Simulation summary

crystal  symmetry  case  theory  remark  result
CH3O adsorbed on Mo(321) precovered with 3.6 N(CH3)2 per nm²  -  1.11 nm² cell  optB88-vdW//rev-vdW-DF2  the same calculation in rev-vdW-DF2 missed its lab check on clean surfaces  formation energy E<sub>f</sub> with respect to gaseous CH<sub>4</sub>, H<sub>2</sub>O and H<sub>2</sub> -0.29 eV; change in adsorption energy relative to the clean surface (positive = weaker binding) 0.63 eV
one Nb atom filling a single Si vacancy in the top atomic layer of the Si-terminated (011) facet of IrSi  -  axes b < a < c  rev-vdW-DF2  this method missed its lab check on pure metals  ΔE<sub>sub</sub> (Nb from Nb(s), Si to Si(s)) 1.34 eV
initially bare α-quartz SiO2(0001), closed by siloxane bridges, after replacing 3.5 O per nm² by S  -  1.44 nm² cell  r²SCAN+rVV10  -  average Bader charge on added S atoms coordinated to 2 Si -1.42 e; average S–Si distance for added S with 2 bonded Si neighbours 2.136 Å
Al7BN8  Cm  Re on Al's site, an ordered alloy, on the 4b site with 4 N neighbours at a mean 1.90 Å  G0W0@r²SCAN + r²SCAN relaxation energies  spin-orbit coupling matters here, and is left out; less sure for a partly filled d or f shell; an unsure finite-size correction; the host's gap may be too narrow; not converged with the cell's size; not checked against measurements  transition level ε(3+/4+) measured from the VBM 0.81 eV
clean anatase TiO<sub>2</sub>(001) with adsorbed CF<sub>2</sub>  -  coverage 0.78 per nm², reacted: split into CF (on O and Ti) and F (on Ti), 1 C-F bond opened  HSE06-D3//r²SCAN+rVV10  not checked against measurements; the real surface's reconstruction is left out; the surface is metastable, as it has a lower form; other products may be lower  ΔE<sub>ads</sub>, reactive, from the gas phase (exothermic < 0) -3.67 eV
Ga-Zn-O in the amorphous phase (Ga:Zn at. ratio 2:1)  -  O atom (bonded to 2 Ga and 1 Zn; 2.88 Å from the defect) at an O vacancy holding two H (charge 0; as two H on metals; the missing O was bonded to 2 Ga and 1 Zn; nearest metals Ga at 1.7 Å, Ga at 1.9 Å, Zn at 2.0 Å, Zn at 3.0 Å and Ga at 3.1 Å)  r²SCAN  not checked against measurements; a learned potential made the glass; with the core hole its sign may differ  initial-state ΔBE(O 1s) vs. the O mean in the defect-free film 0.12 eV; defect-induced initial-state shift in the O 1s binding energy of the same atom 0.09 eV
Sc-doped Cu(110) (one substitutional dopant, site 3.7 Å below the surface)  -  -  rev-vdW-DF2  -  Sc height above the topmost atoms of the clean surface -3.65 Å; off-site relaxation distance of scandium 0.09 Å; minimum Sc–Cu interatomic distance 2.60 Å; Sc Bader charge 1.39 e; maximal displacement magnitude among host atoms 0.19 Å
P  Cmce  black-phosphorus-type structure, axes a < c < b, in tension along [001], other stresses relaxed  rev-vdW-DF2  the same calculation in r2SCAN+rVV10 missed its lab check  theoretical tensile strength, taken at the first true-stress peak 7.45 GPa
Si–O bond rupture in Si(OH)<sub>3</sub>-OH on reaction with H<sub>3</sub>PO<sub>4</sub> in aqueous medium  -  6 further explicit waters, etchant at 1 mol/L, associative path  PBE0-D3(BJ)/SMD//B3LYP-D4  this method missed its lab check  Gibbs energy change ΔG for forming the prereaction complex from the separated reactants at 25 °C 16.2 kJ mol⁻¹; Gibbs free energy of the first transition state (Si-O bond formation) relative to the separated reactants at 25 °C 64.0 kJ mol⁻¹; Gibbs free energy at 25 °C of adduct intermediate Int1 referenced to the infinitely separated reactants 54.4 kJ mol⁻¹; ΔG(separated reactants → TS2) at 25 °C (H transfer) 59.0 kJ mol⁻¹; Gibbs free energy of the second intermediate (adduct) relative to the separated reactants at 25 °C 55.0 kJ mol⁻¹; free energy of the third transition state (Si-O bond breaking) with respect to the isolated reactants at 25 °C 62.8 kJ mol⁻¹
Ga dangling bond (backed by two As and one O) with Ge in place of the Ga near the interface of Al2O3 on Ga-terminated GaAs(001)  -  0.7 Å into the GaAs from interface 1, the upper cation-terminated (001) face of GaAs against Al2O3  HSE  one site in one model  total spin magnetic moment (q = +1) 1 Bohr magnetons; shortest interatomic distance from the Ge atom to a bonded neighbour, O, charge state +1 1.860 Å; intrinsic atomic orbital (IAO) partial charge of Ge in charge state +1 0.56 e; maximum Hirshfeld spin moment on a single atom (Ge), charge state +1 0.43 Bohr magnetons
RhSi  Pnma  Zn migration by the vacancy mechanism, on Si's site, paired with a vacancy of Si, axes b < a < c  RPBE on r²SCAN geometries  the same calculation in r2SCAN missed its lab check  activation energy for diffusion with a frozen-in vacancy concentration 0.59 eV
surface-fluorinated α-Al<sub>2</sub>O<sub>3</sub>(0001), 10.2 F nm⁻²  -  ligand transfer F* + AlCl(CH3)2 → CH3* + AlFCl(CH3), which hands CH3 to a top Al atom (originally bonded to 2 O and 2 F; already with 1 CH3 in place of as many F), 1.37 nm² cell  HSE06-D3(BJ)//r²SCAN+rVV10  not checked against measurements; the ligand ends on another atom; the starting surface has a lower form  ΔE<sub>rxn</sub> (separated reactants → separated products) -0.26 eV; energy change on desorption of the gaseous product 0.07 eV
β-Si<sub>3</sub>N<sub>4</sub>(0001) with NH<sub>2</sub> at 6.0 × 10¹⁴ cm⁻² and NH at 6.0 × 10¹⁴ cm⁻²  -  reaction Ta-N-H* + Ti(NMe2)4 → Ta-N-Ti(NMe2)3* + HNMe2 (next cycle's ligand exchange; following N-H* + TaCl5 → N-TaCl4* + HCl and then N-TaCl4* + NH3 → N-TaCl3(NH2)* + HCl and then N-TaCl3(NH2)* + NH3 → N-TaCl2(NH2)2* + HCl and then N-TaCl2(NH2)2* + NH3 → N-TaCl(NH2)3* + HCl and then N-TaCl(NH2)3* + NH3 → N-Ta(NH2)4* + HCl; the grafted Ta is bonded to one NH of the surface), 1.50 nm² cell  rev-vdW-DF2//r²SCAN+rVV10  r2SCAN+rVV10 missed its lab check on barriers; a lower path may exist; other bonds change too  forward activation energy E<sub>a</sub> (from the initial state) 0.61 eV; energy of the transition state with respect to the infinitely separated reactants -0.29 eV; reverse activation energy relative to the adsorbed products 0.51 eV; effective barrier with desorption included (largest climb from any state to a later one along the reaction path) 0.70 eV
interstitial O near the Al<sub>2</sub>SiO<sub>5</sub>/GaN(0001) interface  -  5.4 Å into the GaN from interface 2, the N face, (000-1), of GaN against Al2SiO5, bonded to 4 Ga at charge +2, bonded to 3 Ga at charge -2  HSE  one site in one model; this method missed its lab check  (0/-2) charge transition level above the VBM of GaN 2.87 eV; energy from the 0/-2 defect transition level up to the GaN CBM 0.34 eV; 0/-2 CTL referenced to the VBM of amorphous Al<sub>2</sub>SiO<sub>5</sub> 3.82 eV; conduction band minimum of amorphous Al<sub>2</sub>SiO<sub>5</sub> minus the (0/-2) charge transition level 1.90 eV
clean β-Ga<sub>2</sub>O<sub>3</sub>(010) surface  -  N atom (bonded to 2 C and Si, and to Ga of the surface; one of 2 alike) of intact adsorbed SiMe2(NMe2)2, coverage 0.73 per nm²  PBEsol ΔSCF on r²SCAN+rVV10 geometries  not checked against measurements; the surface is metastable, as it has a lower form; at best metastable, as a reacted form is lower  change in N 1s binding energy from that of N bonded to one Si and 2 C in bis(dimethylamino)dimethylsilane vapour 2.32 eV
Hf(NH<sub>2</sub>)Br<sub>4</sub>(a) → Hf(NH<sub>2</sub>)Br<sub>3</sub>(a) + Br(a) on HfN(100)-Hf/N  -  -  rev-vdW-DF2  -  hafnium-bromine distance in the activated complex (bond being broken) 3.43 Å; magnitude of the TS imaginary frequency with the slab atoms held fixed 29 cm^-1; Q<sub>ads</sub>^TS (Bader, net) -1.26 e; zero-point vibrational energy correction to the forward reaction barrier -0.01 eV
hydroxylated wurtzite ZnO(0001) with a bridging OH density of 5.6 × 10¹⁴ cm⁻²  -  N atom (in C4H13N2OSn; bonded to 2 C and Sn, and to Zn of the surface) of the adsorbed product of the step O-Sn(NMe2)3* + H2O → O-Sn(NMe2)2(OH)* + HNMe2 (earlier: Sn(NMe2)4 binds at O-H and loses NMe2 as HNMe2), coverage 0.92 per nm²  r²SCAN ΔSCF on r²SCAN+rVV10 geometries  its lab check passed, but had no case like this; the slab has an unscreened polarization field; the slab's own field lowers the top's lines by roughly 0.2 eV against the substrate's; the product may have lower forms  E<sub>B</sub>(N 1s) (adsorbate-free surface E<sub>vac</sub> = 0, calibrated to one experimental line) 401.43 eV
germanium (100)-(2×1) surface passivated with one SH and one H per dimer, SH groups in a line on one side of the dimer row  -  reaction S-H* + WF6 → S-WF5* + HF (first ligand exchange), 1.28 nm² cell  transition-state theory on r²SCAN+rVV10  this method missed its lab check on barriers  log₁₀ of the rate of crossing the barrier from the gas, per free site, in s⁻¹, at p = 1 Torr and T = 100 °C -7.6; log₁₀ of the rate of crossing the barrier from the gas, per free site, in s⁻¹, at p = 1 Torr and T = 200 °C -6.0; log₁₀ of the rate of crossing the barrier from the gas, per free site, in s⁻¹, at p = 1 Torr and T = 300 °C -5.0; log₁₀ of the rate of crossing the barrier from the gas, per free site, in s⁻¹, at p = 1 Torr and T = 400 °C -4.2; lg(k/s⁻¹), adsorbed state → TS, at 100 °C -0.8; lg(k/s⁻¹), adsorbed state → TS, at 200 °C 1.6
LuSi  Cmcm  random distribution of Lu on the Si sublattice, 6.2 per 100 lattice sites, or 12% of the Si sites  r²SCAN on PBEsol geometries  many defects may have changed form on relaxing; a cell changed shape, which a film might not allow  approximate Lu share of the projected DOS at the Fermi level 90 %; approximate Si share of the projected DOS at the Fermi level 10 %
ZrC  Fm-3m  Pt migration by the vacancy mechanism, on C's site, paired with a vacancy of C  RPBE on r²SCAN geometries  not checked against measurements  binding energy of the solute–vacancy pair (positive values mean binding) 0.23 eV
titanium-doped Hf<sub>0.75</sub>Zr<sub>0.25</sub>O<sub>2</sub> in the polar Pca2_1 phase, Ti on 6.25% of cation sites  -  stress-free, one quasi-random Hf23Zr7Ti2O64 cell, single domain, axis 1 the long one and 3 along the polarization as counted from fluorite  r²SCAN+rVV10  not checked against measurements  d33 piezoelectric coefficient -2.3 pm/V; d31 piezoelectric coefficient -4.6 pm/V; d32 piezoelectric coefficient -2.3 pm/V; d15 piezoelectric coefficient -4.4 pm/V; d24 piezoelectric coefficient 7.2 pm/V; d<sub>33</sub>,f of a substrate-clamped film along the c axis -4.20 pm/V
GaP  -  N–vacancy complex (N<sub>P</sub>–Va<sub>Ga</sub>), charge -1, spin 1, about C3v symmetry, nucleus: Ga with 4 P at 2.36 to 2.39 Å, 2.36 Å from the atom with the most spin, mean of 6 alike  PBEsol on HSE06 geometries  the isotropic part lacks core polarization  ⁶⁹Ga isotropic hyperfine coupling -0.06 MHz; anisotropic part (A∥ − a<sub>iso</sub>)/2 of the ⁶⁹Ga hyperfine interaction 3.08 MHz
180-degree domain wall lying in (010) in ferroelectric Pca21 ZrO<sub>2</sub>  -  with the tetragonal pattern reversed and the polar layers in register, which is locally Pbca, at +1% biaxial strain across the polar axis  LDA on r²SCAN+rVV10 geometries  not checked against measurements  DW energy -11.4 mJ/m²
AlN  -  Be–O complex (Be<sub>Al</sub>–O<sub>N</sub>), charge 0, Cs symmetry, atom: the defect's Be, with 3 N as neighbours  r²SCAN  -  on-site IFC along the stiffest principal axis (rest of the lattice fixed) 14.2 eV/Å²; middle eigenvalue of the on-site force-constant matrix with all other atoms held fixed 13.7 eV/Å²; smallest eigenvalue of the on-site force-constant matrix with all other atoms held fixed 7.61 eV/Å²
hydrogenated silicon-rich silicon nitride (SRN, a-SiN:H, H atomic fraction 13%) represented by Si<sub>52</sub>N<sub>56</sub>H<sub>16</sub>  -  reaction Si-Si + NH3 → Si-NH2 + H-Si of one molecule with one Si-Si bond, at one 2.6 Å bond picked for a low transition state, with the attacked Si bonded to 2 N and 2 Si, and the leaving Si to 1 N and 3 Si at angles of 109°, 112° and 126° to the bond, in the product  r²SCAN+rVV10  the glass is a bond-switching model  internuclear distance r(Si–Si), attacked atom to leaving atom 3.34 Å; r(Si_attacked–N_molecule) 1.74 Å; internuclear distance r from the transferred H to the N of the attacking molecule 2.31 Å; distance between the leaving-group silicon and the transferring hydrogen 1.47 Å
single W-for-Ti substitution 1.0 Å deep in the Si-terminated C49-TiSi<sub>2</sub>(021) slab  -  axes a < c < b  RPBE on rescaled rev-vdW-DF2 geometries  the same calculation in rev-vdW-DF2 missed its lab check on pure metals; the real surface would probably be partly covered by its own adatoms  ΔE<sub>sub</sub> (W from W(s), Ti to Ti(s)) 1.06 eV; E<sub>seg</sub> (vs. equivalent site 4.5 Å deep, negative when this site is preferred) -0.40 eV
additional nickel atom in the amorphous La<sub>2</sub>Si<sub>2</sub>O<sub>7</sub> matrix  -  charge +1, mean over cells  DD-PBE0 on r²SCAN geometries  not checked against measurements; a learned potential made the glass; may be too low, as a lower state was found; a lower path may be missing  diffusion barrier for 10 Å of travel starting at the global-minimum site 1.81 eV
Ga-Zn-O in the amorphous phase (Ga:Zn at. ratio 1:5)  -  O atom (bonded to 1 Ga and 3 Zn; 3.87 Å from the defect) at an O vacancy holding one H (charge +1; as H on metal; the missing O was bonded to 4 Zn; nearest metals Zn at 1.9 Å, Zn at 2.0 Å, Zn at 2.0 Å, Zn at 2.4 Å and Zn at 3.1 Å)  LAK on r²SCAN geometries  such values missed their lab check; a learned potential made the glass  ¹⁷O quadrupolar coupling constant C_Q -2.72 MHz
a-InGaZnO (In:Ga:Zn = 2:3:1)  -  O atom (bonded to 1 In and 2 Ga at 1.81 to 2.09 Å), defect-free, quenched sample 6  r²SCAN  such values missed their lab check; a learned potential made the glass  ¹⁷O quadrupolar coupling constant C_Q 4.45 MHz; EFG asymmetry parameter η 0.68
Ni<sub>2</sub>Si  Pnma  Co diffusion via vacancies, on Ni's site, paired with a vacancy of Ni, axes b < a < c  PBEsol on r²SCAN geometries  not checked against measurements  binding energy of the solute–vacancy pair (positive values mean binding) 0.01 eV
a-InGaZnO (In:Ga:Zn = 2:1:2)  -  In atom (bonded to 6 O at 2.07 to 2.63 Å), defect-free, quenched sample 6  r²SCAN  such values missed their lab check, which had only other elements; a learned potential made the glass  ¹¹⁵In C_Q -106 MHz; EFG asymmetry parameter η 0.66
gaseous Fe(O2CH)2  -  name: bis(formato)iron  binary-encounter-Bethe (BEB) theory on G0W0 levels//ωB97X-D3(BJ)  not checked against measurements  total cross section for ionization by electron impact at 70 eV 12.8 Å²; total cross section for ionization by electron impact at 100 eV 13.3 Å²; total cross section for ionization by electron impact at 200 eV 11.8 Å²; total cross section for ionization by electron impact at 500 eV 7.64 Å²; total cross section for ionization by electron impact at 1000 eV 4.84 Å²